Simulation summary

Crystal; Space group; System; Functional; Remark; Result
In-Ga-O in the amorphous phase (In:Ga at. ratio 1:5); -; "O atom (bonded to 2 In and 1 Ga; 3.21 Å from the defect) at interstitial H (charge +1; as a hydroxyl; nearest metals Ga at 2.5 Å, Ga at 2.6 Å, In at 2.8 Å, Ga at 2.8 Å and Ga at 2.8 Å)"; r²SCAN; "not checked against measurements; a learned potential made the glass; includes a lasting rearrangement of the glass; without the cell's charged background, about 0.2 eV higher per unit of positive charge; with the core hole its sign may differ"; "initial-state ΔBE(O 1s) vs. the O mean in the defect-free film -0.54 eV; initial-state chemical shift of the O 1s XPS binding energy from the same atom's defect-free value -0.26 eV"
additional Ar atom in a-WSi2; -; not ZPE-corrected, mean across cells; RPBE on rescaled r2SCAN geometries; "not checked against measurements; a site's energy may be too low, if the glass itself settled; a cell of the glass isn't fully settled; a most stable site has a host atom moved to another place, and a lower one may have been missed; a learned potential made the glass"; E_sol per atom at the most stable site, Ar gas reference 4.59 eV
the aqueous cleavage of the Si-N bond of SiF3-NHSiF3 (a cluster model of silicon nitride) by HF; -; 3 further explicit waters, etchant at 1 mol/L, associative path; ωB97M-V/SMD//B3LYP-D4; "this method missed its lab check; ωB97M-V's Si-N barriers are far below those from measured etch rates"; "Gibbs free energy barrier at 25 °C (largest rise from the reactants or any preceding minimum) 29.3 kJ/mol; log10(k_Eyring/s⁻¹) per bond at 25 °C with 1 mol/L etchant 7.7"
hydroxylated monoclinic HfO2(-111), with 2.3 terminal OH, 2.3 bridging OH and 2.3 H2O per nm²; -; adsorbed product of the step O-H* + MgCp2 → O-Mg(C5H5)* + CpH, coverage 0.76 per nm²; r2SCAN on r2SCAN+rVV10 geometries; the product may have lower forms; E_vac(with adsorbate) − E_vac(without adsorbate) 0.22 eV
amorphous Ga-Zn oxide (Ga:Zn = 1:2); -; "Zn atom (with a share of the trapped electrons; neighbours O at 1.99, 2.02 and 2.03 Å; nearest metal Zn at 2.61 Å; 1.51 Å from the defect) at an O vacancy (charge 0; the missing O was bonded to 4 Zn; nearest metals Zn at 1.5 Å, Zn at 1.6 Å, Zn at 1.9 Å, Zn at 2.2 Å and Zn at 3.1 Å)"; HSE06 ΔSCF on r2SCAN geometries; "not checked against measurements; a learned potential made the glass"; ΔEB(Zn 2p) with respect to the pristine-film Zn average 0.15 eV
borophosphosilicate glass (BPSG) with 3 B and 2 P atoms per 14 Si atoms (Si28B6P4O75 cell); -; reaction Si-O + CH3OH → Si-OCH3 + H-O of one molecule with one Si-O bond, attack on Si bonded to 4 O, cleaving one typical 1.61 Å bond to O that bridges 2 Si at 137°; r2SCAN on r2SCAN+rVV10 geometries; "barely checked against measurements; the glass is a bond-switching model; probably about 0.2 eV too low, to judge by coupled cluster on molecules; the highest of 2 saddles"; "TS energy (relative to the isolated molecule and bare glass) 2.08 eV; activation energy Ea from the lowest-energy pre-reaction state at the bond 1.58 eV"
SiCl4* → SiCl3* + Cl*, Co/Si-terminated CoSi(100), 1.3 iPr-amd nm⁻² precoverage; -; 1.56 nm² cell, iPr-amd: N,N'-diisopropylacetamidinate; r2SCAN+rVV10//rev-vdW-DF2; "the same calculation in rev-vdW-DF2 missed its lab check on clean surfaces' barriers; any barrier to entering the layer is left out; DFT didn't follow the whole path; the slab's lower magnetic state isn't used"; transition-state level on the energy profile, with the gas-phase reactant as zero -0.03 eV
bare β-Ga2O3 (010) surface; -; "surface Ga atom (bonded to 3 O, and to O of the adsorbate; 0.1 Å below the adsorbate-free surface's top heavy atom) beside the adsorbed product of the step H2O → OH* + H* (H2O dissociates at a bond to H), 0.73 nm⁻² coverage"; r2SCAN ΔSCF on r2SCAN+rVV10 geometries; "its lab check passed, but had no case like this; the surface is metastable, as it has a lower form; its calibration, in a metal, may not carry over; the product may have lower forms"; Ga 2p3/2 BE (vs. E_vac of the adsorbate-free surface, one-point calibration to experiment) 1123.87 eV
a regular O atom (as a self-trapping site) near the interface of amorphous Al2O3 on amorphous InGaZn4O7; -; 2.5 Å into the amorphous InGaZn4O7 from interface 2, at a site bonded to 3 In; HSE; one site in one model; integrated spin density in charge state 0 0.00 μB
the aqueous cleavage of the Sn-O bond of Sn(OH)3-OIn(OH)2(H2O) (a cluster model of an oxide of In, Ga, Zn or Sn, such as IGZO or ITO) by oxalic acid; -; 3 further explicit waters, etchant at 1 mol/L, a path on which the metal first binds the new group; LC-ωPBE-D3(BJ)/SMD//B3LYP-D4; "this method missed its lab check; the metal has fewer neighbors than in many solids, so may react far more easily than its film; the metal may hold too few waters; ωB97M-V's barriers on metals are below measured ones; forms with a further bridge, which can be much lower, were left out"; log10(k_Eyring/s⁻¹) per bond at 25 °C with 1 mol/L etchant -0.1
Al(N(CH3)2)3 adsorbed on Al-terminated θ-CuAl2(001) precovered with 2.2 dmap per nm²; -; 1.83 nm² cell, dmap: 1-dimethylamino-2-propoxide; rev-vdW-DF2; "this method missed its lab check on clean surfaces; the layer rearranges into a higher form than its reference, and a lower one may exist"; "adsorption energy E_ads (negative = bound) -1.12 eV; adsorption energy relative to that on the clean surface (positive = destabilized) 1.56 eV"
2H-MoS2; -; complex formed by C on the S site and C on the S site (C_S–C_S), 2H polytype, at the measured lattice, charge -2, D3h symmetry, atom: the other of the defect's two C, with 1 C and 3 Mo as neighbours; r²SCAN; -; "highest local vibrational mode (LVM) frequency with only this atom allowed to move 678 cm^-1; Einstein wavenumber along the intermediate principal axis (all other atoms fixed) 674 cm^-1; Einstein wavenumber along the softest principal axis (all other atoms fixed) 573 cm^-1"
In-Ga-O in the amorphous phase (In:Ga at. ratio 2:1); -; "O atom (bonded to 2 In and 1 Ga; to 3 In and 1 Ga without the defect; 3.07 Å from the defect) at interstitial H (charge -1; as a hydroxyl; nearest metals Ga at 2.4 Å, In at 2.5 Å, In at 2.7 Å, In at 2.9 Å and In at 3.0 Å)"; LAK on r2SCAN geometries; "such values missed their lab check; a learned potential made the glass; the structure isn't a minimum in HSE06; it may ionize in a larger cell; metals trap two of the electrons, and in HSE06 such forms are almost never as stable as charge +1"; oxygen-17 quadrupolar coupling C_Q 3.73 MHz
rutile TiO2, clean (110) surface; -; ordered monolayer of the carboxylic acid C3H6O2 (R-COOH → RCOO* + H*, R = ethyl, H* on a surface anion), 2.61 molecules/nm², 1 per cell; rev-vdW-DF2; "this kind of calculation missed its lab check; sensitive to the slab's thickness; such changes were mostly too negative"; ΔΦ (vacuum level shift, no band bending) -1.64 eV
Mo; Im-3m; substitutional-interstitial Al-H pair (Al on the Mo site), 4.76 Å pair in a 108-site cell, 1 host atom common to both first shells, H–Mo coordination number 4; r²SCAN; -; shortest hydrogen-molybdenum distance 1.83 angstrom
O vacancy in the vicinity of the a-SiO2/a-Hf0.5Zr0.5O2 interface; -; 1.9 Å into the amorphous SiO2 from interface 1, total charge 0, reaction: Si-Si + H2 → Si-H + H-Si; RPBE; "one path at one site in one model; may include a change elsewhere in the stack; not checked against measurements"; "EIS relative to neutral site + H2(g) 0.34 eV; saddle-point energy relative to the neutral site and H2 at infinite separation 2.93 eV; ΔEFS vs. neutral site + H2(g) 1.13 eV"
HfB2; P6/mmm; one H atom captured by the B monovacancy, H coordinated by 1 B; r2SCAN+rVV10 on rescaled r2SCAN geometries; not checked against measurements; "interstitial H–vacancy binding energy without zero-point correction (positive = attractive) 1.94 eV; zero-point-corrected vacancy binding energy E_bind of interstitial H (ZPE from r2SCAN, positive when binding is favorable) 2.02 eV"
otherwise H-terminated diamond(110); -; "reaction PH2* → PH* + H* (decomposition of an adsorbed fragment; the group's H moves to a surface C atom that is bonded to its site) at two bonded surface atoms (C-PH2 and bare C), simulation box cross-sectional area: 1.07 nm2"; HSE06-D3(BJ)//r2SCAN+rVV10 with a CCSD(T) cluster correction; not checked against measurements; reaction energy -0.83 eV
4H-SiC(0001), with one OH on each top Si atom; -; ordered monolayer of the silanetriol C10H7F17O3Si (O-H* + R-Si(OH)3 → O-Si(OH)2R* + H2O, R = 1H,1H,2H,2H-perfluorodecyl); r2SCAN+rVV10 on rev-vdW-DF2 geometries; "this kind of calculation missed its lab check; on the hexagonally stacked one of this polytype's two terraces; the silanes aren't cross-linked; at one density or more, the reference surface relaxed to a lower form"; surface coverage that minimizes the energy per molecule (out of 2.44, 3.05 and 3.49) 2.44 molecules/nm²
CoCl2(10-14) with a single CoCl2 unit added; -; reaction Co* + 2 Cl* + CH3OH(g) → CoCl(OCH3)(g) + HCl(g) at the added Co atom (originally bonded to 4 Cl), periodic surface cell, 1.49 nm² in area; HSE06-D3(BJ)//r2SCAN+rVV10; r2SCAN+rVV10 missed its lab check on which materials etch; overall energy of reaction per atom etched 2.19 eV
m-ZrO2; -; complex formed by Cl on the O site and the F interstitial (Cl_O–F_i), lowest formation energy configuration for each q; HSE; not checked against measurements; "lowest eigenvalue of the elastic dipole tensor in charge state 0 (positive for lattice expansion) 4.0 eV; intermediate eigenvalue of the elastic dipole tensor in charge state 0 (positive for lattice expansion) 11.7 eV; P1 in the 0 charge state (elastic dipole principal values ordered P1 ≥ P2 ≥ P3, positive for dilatation of the crystal) 18.8 eV"
(100)-oriented Si0.5Ge0.5 with every surface dimer passivated as Si–OH and Ge–H, on alternate sides of the dimer row; -; etch step (*GeH)(*Si)2Si(OH) + HCl(g) → (*GeH)(*Si)2SiCl + H2O(g) (HCl replacing OH), initial d(Si–O) = 1.66 Å, d(Si–Si) = 2.35 and 2.36 Å, d(Si–Ge) = 2.47 Å at the reacting Si, 1.66 Å bond cleaved, 1.22 nm² supercell; RPBE//r2SCAN+rVV10; "not checked against measurements; one random arrangement of the alloy"; "reactant adsorption energy (negative if bound) -0.13 eV; overall reaction energy (isolated reactants to isolated products) -0.23 eV; energy change on forming the adsorbed products from the separated reactants -0.12 eV; desorption energy E_des of the volatile product -0.10 eV"
C diffusion along the coherent interface of Cu(111) with two sheets of h-BN; -; matched at 1:1 surface cells, rotated by 0°, BN strained by 0.7% and 0.7%; RPBE+D4; "the same calculation in r2SCAN missed its lab check; an idealized interface"; energy of the segregated solute minus that at its most stable site in bulk Cu -0.34 eV
2H-WSe2 (P63/mmc) with Ge on 2.08% of the Se sites (6.7×10²⁰ cm⁻³); -; bulk layered crystal, periodic array of neutral dopants, at the undoped r2SCAN+rVV10 lattice, no spin-orbit coupling; r2SCAN on r2SCAN+rVV10 geometries; not checked against measurements; "normalized valence-band group velocity (to the undoped band), corrected for dopant-superlattice folding, at the one-hole-per-dopant level 0.72; surviving spectral weight of the unfolded band (VB, at the energy for 1 hole/dopant) 63 %; Ge character of the VB at the one-hole-per-dopant Fermi level 3.2 %; fraction of undoped valence-band states on the atom that the dopant replaces, at EF for one hole per dopant 0.5 %"
In-Zn-O in the amorphous phase (In:Zn at. ratio 1:2); -; "Zn atom (bonded to 4 O; 3.40 Å from the defect) at interstitial H (charge -1; as H on metal; nearest metals In at 1.9 Å, Zn at 2.0 Å, In at 2.2 Å, In at 3.2 Å and In at 3.2 Å)"; r²SCAN; "such values missed their lab check; a learned potential made the glass; usually not the lowest form at this charge"; "C_Q (e²qQ/h) of ⁶⁷Zn 4.9 MHz; ηQ 0.74"
clean Ta(110); -; "surface Ta atom (bonded to 10 Ta, and to 2 C and O of the adsorbate; level with the adsorbate-free surface's top heavy atom) beside the adsorbed product of the step Mo(CO)6 → Mo(CO)5* + CO*, 0.81 nm⁻² coverage"; PBEsol ΔSCF on r2SCAN+rVV10 geometries; "its lab check passed, but had no case like this; the product may have lower forms"; "Ta 4f7/2 binding energy (referenced to the Fermi level, calibrated to one measured line) 22.06 eV; XPS chemical shift of Ta 4f7/2 from the substrate component 0.49 eV"
shorted capacitor of monoclinic (P21/c) Hf0.5Zr0.5O2 (001) between RuAl(110) electrodes; -; 8 cation planes thick, ordered alloy, clamped to the polar phase's lattice, twofold axis a along the polar phase's long axis, CsCl-type RuAl strained to fit the film, abrupt single-domain model; r2SCAN+rVV10; not checked against measurements; "polarisation perpendicular to the film for its central atomic structure at E = 0, relative to Fm-3m fluorite 0.0 μC cm⁻²; electric flux density D at mid-thickness of the film 0.0 μC cm⁻²; out-of-plane strain εzz in the middle of the film (vs. bulk at the same in-plane lattice constants) 0.1 %"
substitutional Pt on the Zr site in amorphous Ni50Zr50; -; sample mean, one value per site; r²SCAN; "not checked against measurements; a learned potential made the glass; only 1 site gave a value; sites were chosen for an easy hop of the host's atom"; "binding energy to a neighboring Zr vacancy (positive = attractive) -0.28 eV; Em into a neighbouring V_Zr 0.59 eV"
CoSi2; Fm-3m; In migration by the vacancy mechanism, on Si's site, paired with a vacancy of Si; r²SCAN; -; "Bader charge on In in the most stable configuration 0.58 e; local magnetic moment on In in the most stable configuration 0 μB; relaxation volume in the lowest-energy state -1.2 Å³; d_min(In-Co) in the lowest-energy configuration 2.48 angstrom; d_min(In-Si) in the lowest-energy configuration 2.71 angstrom"
diamond-cubic Ge; Fd-3m; Pd on Ge's site, net spin 1 μB at charge -1 and 0 μB at charge -2; HISS; "the spin is unsure; the carrier changes its orbital on the way; such barriers missed their lab check, and real ones can be far lower"; "classical electron trapping barrier from configuration-coordinate potential energy curves, defect charge -1 before capture 0.07 eV; electron capture barrier from Marcus theory (initial charge state -1) 0.02 eV; Eb (Marcus), hole capture, q = -2 0.81 eV"
α-cristobalite SiO2(101) with 4.9 single silanols per nm²; -; "band of the bend of OH bonded to Si (mixed with the Si-O stretch of OH bonded to Si; motion of the slab's own bonds; 2 modes per cell) at the reacting site before the step O-H* + MoCl5 → O-MoCl4* + HCl, 1.6 nm² cell"; r2SCAN+rVV10; not checked against measurements; IR band intensity per simulation cell (electric field along the surface normal) 2.9 km/mol
hydrogen-terminated silicon (111) surface with a single hydrogen atom on every outermost silicon atom; -; ordered monolayer of the alkene C8H3F5 (Si-H* + R-CH=CH2 → Si-CH2CH2R*, R = pentafluorophenyl); r2SCAN+rVV10 on rev-vdW-DF2 geometries; "not checked against measurements; a small difference, which magnifies errors"; "differential reaction energy per molecule from 2.61 to 3.13 molecules/nm² (negative = favorable) -2.4 eV; differential reaction energy per molecule from 3.13 to 3.91 molecules/nm² (negative = favorable) -2.5 eV"